Computed values

Within r2SCAN, one Ar atom captured by the Al monovacancy in AlTi (P4/mmm) (Ar adjacent to 4 Ti and 4 Al) (remark: run without spin, though r2SCAN would give the crystal moments) is found to have a Bader charge of Ar of -0.38 e and a Bader volume of Ar of 16.8 Å³.
Within ωB97X-D3(BJ), gaseous MgH(NiPr2)⁺ (doublet, cation of: (diisopropylamido)hydridomagnesium) is found to have a zero-point energy of 5.427 eV.
An O atom (bonded to 2 In and 2 Zn; 3.27 Å from the defect) (the higher in shift of 2 such) at an O vacancy with one H 4.2 Å away (charge +1; as H on metal; the missing O was bonded to 3 In and 1 Zn; the metals nearest to the vacant site are In at 2.0 Å, In at 2.3 Å, In at 2.5 Å, Zn at 2.6 Å and Zn at 2.6 Å) in a-InZnO (In:Zn = 1:1) was studied in r2SCAN (remark: not checked against measurements; a learned potential made the glass; without the cell's charged background, about 0.2 eV higher per unit of positive charge; with the core hole its sign may differ), where its initial-state O 1s binding-energy shift (relative to its element's mean in the defect-free film) equals 0.24 eV and its initial-state O 1s binding-energy shift (relative to the same atom without the defect) equals -0.29 eV.
Within r2SCAN+rVV10, the etch step (*Si)2(*SiF)Si• + SF4(g) → (*Si)2(*SiF)SiF + SF3(g) (the dangling bond taking F from SF4) on F/Si(100)-(2×1) with F-Si-Si-F dimers (1.18 nm² supercell) (remark: a structure isn't fully relaxed; its k-points omit Γ, so the gap may be too wide) is found to have a calculated gap of the thin slab with its surface states (after the step, with any gaseous product gone) of 1.43 eV.
Within r2SCAN+rVV10 on rescaled rev-vdW-DF2 geometries, substitutional Ni at the Ti site 4.6 Å below the Si/Ti-terminated C54-TiSi2(131) surface (c > b > a cell setting) (remark: the same calculation in rev-vdW-DF2 missed its lab check on pure metals) is found to have a substitution energy (Ni taken from ferromagnetic solid Ni, Ti returned to solid Ti) of 1.95 eV.
Within r2SCAN, a pair made of N incorporated on the O sublattice and Mg incorporated on the Al sublattice in rhombohedral perovskite AlLaO3 (lowest-energy configuration for each charge state) (remark: rough, as the host's stress is far from linear; not checked against measurements) is found to have a relaxation volume (charge +4, Fermi level at the valence band top) of 20.6 Å³, a relaxation volume (charge +4, Fermi level at the conduction band bottom) of 16.8 Å³, a slope of the formation energy with tensile biaxial strain in the (001) plane (charge +4, Fermi level at the valence band top) of -279 meV/%, a slope of the formation energy with tensile strain under uniaxial stress along [100] (charge +4, Fermi level at the valence band top, minimum over orientations) of -173 meV/% and a slope of the formation energy with tensile strain under uniaxial stress along [100] (charge +4, Fermi level at the valence band top, maximum over orientations) of 122 meV/%.
Within HSE06 ΔSCF on r2SCAN geometries, a Ga atom (neighbours O at 1.81, 1.82 and 1.83 Å; H at 1.65 Å; nearest metal Zn at 2.89 Å; 1.65 Å from the defect) at an O vacancy holding two H (charge 0; as two H on metals; the missing O was bonded to 1 Ga and 3 Zn; nearest metals Ga at 1.8 Å, Zn at 2.0 Å, Zn at 2.7 Å, Zn at 2.8 Å and Zn at 3.1 Å) in amorphous Ga-Zn oxide (Ga:Zn = 1:5) (remark: not checked against measurements; a learned potential made the glass) is found to have a core-level Ga 2p binding-energy shift (relative to its element's mean in the defect-free film) of -0.12 eV.
Within optB86b-vdW on r2SCAN geometries, In incorporated on the C sublattice in WC (P-6m2) (chemical potentials bounded by the elemental phases or spontaneous vacancy formation, competing compounds not considered) (remark: not checked against measurements) is found to have a solution energy (W-rich, In from bulk In) of 10.22 eV and a solution energy (C-rich, In from bulk In) of 10.71 eV.
Within r2SCAN+rVV10, zinc blende ZnO co-doped with 16.7% Li and 16.7% Al on the cation sites (stress-free, Zn32Li8Al8O48 SQS supercell, one configuration) is found to have a volume per cation site of 22.26 Å³.
Within rev-vdW-DF2//r2SCAN+rVV10, the ligand transfer F* + AlCl(CH3)2 → CH3* + AlFCl(CH3), which hands CH3 to a top Mg atom (originally bonded to 5 F) on MgF2(110) (1.58 nm² cell) (remark: not checked against measurements) is found to have an adsorption energy before reaction (negative if bound) of -1.68 eV, a reaction energy (from the separated reactants to the adsorbed products, before desorption) of -0.42 eV and a reaction energy (from the separated reactants to the separated products, in the surface's lowest form found) of 1.54 eV.
Within PBEsol ΔSCF on HSE06 geometries, a Si atom (bonded to 1 O at 1.64 Å, 1 N at 1.82 Å and 2 Si at 2.43 to 2.47 Å; bonded to the added N; 0.8 Å into the Si0.75Ge0.25 from the interface) at a Si dangling bond (backed by three Si, a centre of the Pb family) with N in place of the Si (charge 0; 1.2 Å into the Si0.75Ge0.25 from the interface) in a stack of SiO2 on Si0.75Ge0.25(110) strained to Si (remark: atoms' shifts narrowly missed their lab check; one small model of the interface; the frozen core made Si's shifts 12% too large in test molecules) is found to have a core-level Si 2p binding-energy shift (relative to the same atom without the defect) of 0.93 eV, an initial-state part of the Si 2p shift (relative to the same atom without the defect) of 0.82 eV and a final-state (screening) part of the Si 2p shift (relative to the same atom without the defect) of 0.11 eV.
Within HSE06, a pair made of a Li interstitial defect and Be incorporated on the Ga sublattice in GaAs (lowest-energy configuration for each charge state) is found to have a change in formation energy at a hydrostatic volume change of -1.5% (charge 0) of -45 meV, a change in formation energy at a hydrostatic volume change of +1.5% (charge 0) of 42 meV, a change in formation energy at -2% biaxial strain in the (001) plane in the most favourable orientation (charge 0) of -69 meV, a change in formation energy at +2% biaxial strain in the (001) plane in the most favourable orientation (charge 0) of 63 meV, a change in formation energy at -1% strain under uniaxial stress along [110] in the most favourable orientation (charge 0) of -19 meV and a change in formation energy at +1% strain under uniaxial stress along [110] in the most favourable orientation (charge 0) of 13 meV.
the reaction SiH2SiH2* → 2 SiH2* on Ni-terminated δ-Ni2Si(100) (axes b < a < c) precovered with 2.9 PF3 per nm² (1.05 nm² surface supercell) was studied in r2SCAN+rVV10//rev-vdW-DF2 (remark: the same calculation in rev-vdW-DF2 missed its lab check on clean surfaces' barriers; the layer rearranges into a higher form than its reference, and a lower one may exist; an earlier saddle may be higher), where its activation barrier from the adsorbed reactant equals 0.98 eV, its reverse activation barrier from the separately adsorbed products equals 0.89 eV and its energy of the transition state less that on the clean surface, both relative to the gas equals 0.86 eV.
A pair made of a F interstitial defect and Mg incorporated on the Si sublattice in 4H-SiC (4H polytype, charge +1, spin 1, on the quasi-cubic site of Si, about Cs symmetry, nucleus: Si with 4 C at 1.85 to 1.89 Å, 1.85 Å from the atom with the most spin, mean of 2 alike, the higher in isotropic coupling's size of 2 such) was studied in DD-PBE0 on HSE06 geometries (remark: the isotropic part lacks core polarization), where its isotropic ²⁹Si hyperfine coupling a equals 12.5 MHz and its axial ²⁹Si hyperfine coupling b (A∥ = a + 2b) equals -0.26 MHz.
Within transition-state theory with Eckart tunneling on ωB97M-V//ωB97X-D3(BJ), the metathesis reaction WBr5 + TiCl4 → WBr4Cl + TiBrCl3 in the gas phase (remark: not checked against measurements; overstated, as the saddle lies below the reactants; strong spin-orbit coupling is left out) is found to have a log10 of the rate constant in cm³ molecule⁻¹ s⁻¹ (100 °C, high-pressure limit) of -14.5, a log10 of the rate constant in cm³ molecule⁻¹ s⁻¹ (200 °C, high-pressure limit) of -14.8, a log10 of the rate constant in cm³ molecule⁻¹ s⁻¹ (300 °C, high-pressure limit) of -15.0 and a log10 of the rate constant in cm³ molecule⁻¹ s⁻¹ (400 °C, high-pressure limit) of -15.2.
Vacancy-mediated Mn diffusion in NbN (P-6m2) (on the N sublattice, in a pair with one N vacancy) was studied in optB86b-vdW on r2SCAN geometries (remark: not checked against measurements; an upper bound; a lower path may be missing; activation energies built on it missed their lab check), where its migration barrier (within the (001) plane) equals 3.20 eV, its upper bound on the migration barrier (in all three dimensions) equals 4.98 eV and its top of the highest hop in which the guest moves (above the lowest guest-vacancy pair) equals 2.36 eV.
(Mg, Hf)-codoped w-AlN with Mg on 16.7% and Hf on 16.7% of cation sites ((0001) film biaxially strained by -2%, one Al32Mg8Hf8N48 SQS, P reversal in 48 f.u., lowest path found, path unconstrained) was studied in r2SCAN+rVV10, where its volume per cation site (at the transition state) equals 22.80 Å³, its c/a ratio (at the transition state) equals 1.651 and its calculated band gap (at the transition state) equals 2.73 eV.
interstitial F in amorphous In-Zn-O with an In/Zn atomic ratio of 1/2 was studied in r2SCAN (remark: a learned potential made the glass; not checked against measurements; a lower hop is often missed; one hop doesn't show how mobile it is), where its standard deviation over sites of the lowest single-hop barrier (charge -1, F moves to another place) equals 0.38 eV.
F⁻ attack on a SiH2(OH)-Ge(SiH3)3 cluster representing SiGe with Si–Ge bond rupture in aqueous medium (associative pathway, 3 additional explicit waters, etchant concentration 1 mol/L) was studied in LC-ωPBE-D3(BJ)/SMD//B3LYP-D4 (remark: this method missed its lab check; ωB97M-V's barriers for Ge and SiGe are far above those from measured etch rates), where its Gibbs energy barrier at 25 °C (largest rise from the reactants or any minimum reached first) equals 42.5 kJ/mol and its log10 of the Eyring rate per bond in s⁻¹ (25 °C, 1 mol/L of etchant) equals 5.3.
O interstitial near the m-HfO2(001)/a-SiO2 interface (5.2 Å into amorphous SiO2 from interface 2, bonded to 1 O + 2 Si at charge +1 and to 2 Si at charge -2) was studied in HISS (remark: one site in one model; a metastable level in HSE06; the same calculation in HSE06 missed its lab check), where its transition level above valence band of monoclinic HfO2 (0/-1) equals 3.61 eV.
Within r2SCAN+rVV10, the band of the rock of CH3 bonded to Si (the 3rd highest in wavenumber of 3 such; one mode per cell) at the reacting site after the step Hf-O-H* + SiMe3(NMe2) → Hf-O-SiMe3* + HNMe2 (earlier: HfCl4 binds at O-H and loses Cl as HCl, then H2O replaces the grafted group's Cl with OH, releasing HCl (three times)) on (101)-oriented alpha-cristobalite SiO2 with 4.9 Q3 Si-OH surface sites per nm² (1.6 nm² supercell) (remark: not checked against measurements; the product may have lower forms) is found to have an infrared intensity (per cell, field normal to the surface) of 0.1 km/mol.
An O atom (bonded to 3 In; 2.65 Å from the defect) at an O vacancy holding one H (charge +1; as H on metal; the missing O was bonded to 4 In; nearest metals In at 1.9 Å, In at 2.4 Å, In at 2.4 Å, In at 2.8 Å and Zn at 3.5 Å) in a-InZnO (In:Zn = 2:1) was studied in LAK on r2SCAN geometries (remark: such values missed their lab check; a learned potential made the glass), where its quadrupole coupling C_Q of ¹⁷O equals 4.16 MHz.
Ni(CH2CHCH2)Cp adsorbed on Si-terminated NiSi2(111) precovered with 5.2 H per nm² (1.15 nm² surface supercell) was studied in optB88-vdW//rev-vdW-DF2 (remark: the same calculation in rev-vdW-DF2 missed its lab check on clean surfaces), where its formation energy (against Ni(CH2CHCH2)Cp(g)) equals -1.67 eV and its change in adsorption energy from the clean surface (positive if weaker) equals 0.17 eV.
Within HSE06, an As dangling bond (backed by one As, one Ga and one In) with added SH near the interface of Al2O3 on As-terminated In0.5Ga0.5As(001) (1.3 Å into the In0.5Ga0.5As from interface 2, the lower As-terminated (001) face of In0.5Ga0.5As against Al2O3) (remark: one site in one model; one charge is only metastable; a lower structure may be missing; the passivant also bonds to other atoms; the passivant doesn't stay bonded at the defect; the defect moves or rebonds away from this site; a nearby site is lower; a lower state of another sort isn't counted; its depth differs with its charge; this method missed its lab check) is found to have a transition level above valence band of In0.5Ga0.5As (0/-1) of 0.68 eV and a transition level above valence band of In0.5Ga0.5As (0/-2) of 0.58 eV.